First-principles data

## P-for-Ge substitution near the GeO<sub>2</sub>/Ge(001) interface, located in Ge, interface 1 at a distance of 3.6 Å
HSE06 results
remark: one site in one model; this method missed its lab check
E<sub>t</sub> − E<sub>v</sub> (+1/-1), Ge: 0.54 eV